DFT results

Y4Ru3Rh (space group P4/mmm), neutral antisite Rh on the Ru sublattice (RhRu) (site 1 of 3), 32-atom supercell, referenced to the pure elements; DFT-r2SCAN; formation energy -1.3 eV
Na2HOBr (space group P21/m), neutral vacant Br site (VBr), 30-atom supercell, referenced to the pure elements; optB88-vdW (remark: doubtful: it includes the strain energy of another functional's geometry); formation energy 4.8 eV
Sr3Ca3As4P2 (space group P-62m), neutral vacant P site (VP), 36-atom supercell, referenced to the pure elements; DFT-PBEsol (remark: doubtful); formation energy 2.0 eV
Ca2Ni2Zn (space group Immm), neutral antisite Ca on the Zn sublattice (CaZn), 40-atom supercell, referenced to the pure elements; BLYP (remark: doubtful: it includes the strain energy of another functional's geometry); formation energy 1.8 eV
Au6Si (space group P4/mmm), neutral interstitial N atom (N_i), in the silicon-rich limit, using a cell of 28 atoms; AM05 (remark: doubtful: it includes the strain energy of another functional's geometry); formation energy 1.9 eV
Mg3ScZr2 (space group C2/m), neutral Mg vacancy (next to 6 Mg, 4 Sc and 2 Zr), 36-atom cell, from the pure elements; PET-MAD-S 1.6 (machine-learned potential); formation energy 1.5 eV
LaAl2Si2 (space group I4/mmm), neutral vacant Al site (VAl), 45-atom supercell, referenced to the pure elements; DFT-HSE06 (remark: doubtful: it includes the strain energy of another functional's geometry); formation energy -0.1 eV
Au3Cu5Sn8 (space group P-3m1), neutral H interstitial, 48-atom cell, from the pure elements; DFT-PBEsol; formation energy 0.8 eV
hexagonal Nb5Ge3, neutral interstitial O atom (O_i), in the germanium-rich limit, using a cell of 32 atoms; DFT-r2SCAN; formation energy -4.2 eV
Y2Rh3PdIn2 (space group P3m1), neutral antisite In on the Pd sublattice (InPd), 32-atom supercell, referenced to the pure elements; r2SCAN+rVV10; formation energy 0.4 eV
Sc2ZnVO6 (space group P1), neutral vacant Sc site (Va_Sc) (site 2 of 2), 30-atom supercell, referenced to the pure elements; DFT-PBEsol; formation energy 6.1 eV
Lu2Si2O7 (space group P21/c), neutral vacant Si site (VSi), 44-atom supercell, referenced to the pure elements; DFT-r2SCAN; formation energy 15.7 eV
TiRh2Si (space group I4/mmm), neutral Ti-on-Si antisite, 32-atom cell, from the pure elements; DFT-HSE06 (remark: doubtful: it includes the strain energy of another functional's geometry); formation energy 1.3 eV
In2Ga2N3As (space group Cm), neutral vacant In site (VIn) (next to 2 N), 32-atom supercell, referenced to the pure elements; r2SCAN+SOC (remark: doubtful: it includes the strain energy of another functional's geometry); formation energy 0.6 eV
Na2Ti6O13 (space group C2/m), neutral antisite Ti on the Na sublattice (TiNa), 42-atom supercell, referenced to the pure elements; vdW-DF2 (remark: doubtful: it includes the strain energy of another functional's geometry); formation energy 1.3 eV
Ti10CuSb5 (space group C2), neutral vacant Sb site (VSb) (next to 10 Ti), 32-atom supercell, referenced to the pure elements; DFT (LDA) (remark: doubtful: it includes the strain energy of another functional's geometry); formation energy 4.5 eV
CaAu (space group Cmcm), neutral Au vacancy, 24-atom cell, Au-rich; DFT-r2SCAN; formation energy 1.6 eV
Ti3Pd2Al2 (space group R-3m), neutral vacant Ti site (VTi) (next to 6 Al, 6 Pd and 2 Ti), 28-atom supercell, referenced to the pure elements; DFT-HSE06 (remark: doubtful: it includes the strain energy of another functional's geometry); formation energy 1.8 eV
VMo8 (space group I4/mmm), neutral antisite vanadium on the Mo sublattice (next to 8 Mo), in the molybdenum-rich limit, using a cell of 27 atoms; DFT-PBEsol; formation energy 0.0 eV
NaBaHgBi (space group F-43m), neutral Na-on-Ba antisite, 32-atom cell, from the pure elements; DFT-PBEsol; formation energy 1.7 eV
SrO4Cl2, neutral vacant Sr site (VSr) in a sheet, 28-atom supercell, referenced to the pure elements; DFT (LDA) (remark: doubtful: it includes the strain energy of another functional's geometry); formation energy 8.6 eV
Y3Sc2In3N8 (space group Cm), neutral vacant N site (VN) (site 4 of 8), 32-atom supercell, referenced to the pure elements; DFT-PBEsol; formation energy 2.2 eV
ordered In0.375Al0.625P (space group R3m), neutral vacant P site (VP) (site 3 of 8), 48-atom supercell, referenced to the pure elements; DFT-HSE06 (remark: doubtful: it includes the strain energy of another functional's geometry); formation energy 3.0 eV
HfTi5C3N3 (space group P4mm), neutral vacant C site (VC) (site 3 of 3), 48-atom supercell, referenced to the pure elements; MACE-MPA-0 (machine-learned potential); formation energy 1.4 eV